Q: What does r2SCAN+rVV10 give for NaLi2WO3F3 (P2_1/m, No. 11)?
A: The density is 4.74 g/cm³, the energy above competing phases is 38 meV/atom and the cohesive energy is 5.17 eV/atom.

Q: What does r2SCAN give for CaZrNi4 (F-43m, No. 216)?
A: The density is 7.14 g/cm³, the energy above competing phases is 111 meV/atom, the cohesive energy is 4.62 eV/atom and the states at Fermi level is 0.39 per eV per atom.

Task: estimate the r2SCAN result for LaWC2 (Pnma).
Answer: density 9.61 g/cm³, cohesive energy 6.98 eV/atom and states at Fermi level 0.29 per eV per atom

Experiment gives Tl3VS4 (I-43m) a density of 6.24 g/cm³ (cubic).
Q: What does PBE give for Tl3VS4 (I-43m, No. 217)?
A: The density is 5.81 g/cm³, the energy above competing phases is -91 meV/atom and the cohesive energy is 3.58 eV/atom.